AlIr3FeLi [P3m1], (11-20) slab
functional: r2SCAN
surface energy: 2.41 J/m²

InTi36MgSi16N18 [Pm]
functional: r2SCAN
volume: 12.4 Å³ per atom

MnBi26LaSe18S3 [R3]
functional: r2SCAN+rVV10
volume: 30.4 Å³ per atom

Ni16Ho6Si7 [Fm-3m]
functional: r2SCAN
remark: 4f moments left out
net magnetic moment: 0.00 μB per atom

NaSr5GeSe5 [P-42m]
functional: r2SCAN
density: 4.25 g/cm³
energy above competing phases: 36 meV/atom
cohesive energy: 4.19 eV/atom

Ir2La2O7 [Fd-3m]
functional: r2SCAN
density: 8.90 g/cm³
energy above competing phases: 22 meV/atom
cohesive energy: 6.02 eV/atom
states at Fermi level: 0.38 per eV per atom

Zr3AlSi2Te3 [Pmmn]
functional: r2SCAN+rVV10
formation energy: -0.84 eV per atom

columbite calcium metaniobate
functional: r2SCAN
calculated band gap: 4.21 eV

tetragonal magnesium fluoride, (210) slab
functional: r2SCAN
surface energy: 0.93 J/m²

AlGaBeGeN4 [I-4]
functional: HSEsol
calculated band gap: 4.45 eV

ordered Sn0.25Ge0.25Si0.5H [Pm]
functional: HSE06
calculated band gap: 1.81 eV

NiCoMnGe [P42/mmc]
functional: r2SCAN
density: 8.56 g/cm³
energy above competing phases: 2 meV/atom
cohesive energy: 4.42 eV/atom
states at Fermi level: 0.28 per eV per atom

GaBe2PN4 [Pnma]
functional: HSE06
calculated least direct gap: 6.35 eV

KSiF5 [R3m]
functional: r2SCAN
net magnetic moment: 0.00 μB per atom

Mo8Sc3N16 [P63/mmc]
functional: r2SCAN
volume: 10.1 Å³ per atom

MgIn10Se10S6 [Pnnm]
functional: r2SCAN+rVV10
calculated band gap: 0.50 eV

Sn8AlBePd39Sc7 [Imm2]
functional: r2SCAN
density: 9.53 g/cm³
energy above competing phases: 35 meV/atom
cohesive energy: 4.64 eV/atom
states at Fermi level: 0.21 per eV per atom

IrRuSiP [P21/c]
functional: r2SCAN
density: 10.60 g/cm³
energy above competing phases: 81 meV/atom
cohesive energy: 5.98 eV/atom
states at Fermi level: 0.51 per eV per atom

Ca3SbN [Pm-3m]
functional: r2SCAN
bulk modulus: 63 GPa

Ti2GeO6 [I41/amd]
functional: HSEsol
volume: 10.8 Å³ per atom

SrCo2O4 [P21/m]
functional: r2SCAN+U
net magnetic moment: 0.00 μB per atom

BaAl4 [I4/mmm]
functional: PBEsol
volume: 22.9 Å³ per atom

Sn2Pd [I4/mcm], (101) slab
functional: r2SCAN
work function: 4.29 eV

BiLa3S6 [P21/m]
functional: r2SCAN
density: 5.27 g/cm³
energy above competing phases: 51 meV/atom
cohesive energy: 5.12 eV/atom

Al5Ga2In5TeS17 [P1], Be_Al
functional: the study of a defect (r2SCAN, against HSE06's band edges)
defect's formation energy in mid-gap, under the growth that favours it: 0.75 eV

Ba2KSi [Cmcm]
functional: r2SCAN+rVV10
calculated band gap: 0.00 eV

Ba3Ge2Si2Te [I-42m], neutral Te vacancy
functional: r2SCAN+rVV10
change of the net moment by a vacancy: 0.16 μB

GaAuHf [P63mc], neutral V_Ga, Ga-rich limit
functional: r2SCAN
formation energy: 2.43 eV

La23TcO25(O2)11F [Pm]
functional: r2SCAN
largest atomic moment: 2.21 μB
magnetisation: 0.05 T

HfPo2 [P-3m1]
functional: r2SCAN+rVV10
net magnetic moment: 0.00 μB per atom

MoSm6O12 [R-3]
functional: HSE06
volume: 14.4 Å³ per atom

Hf3ZrSi2 [Fmm2]
functional: r2SCAN
bulk modulus: 144 GPa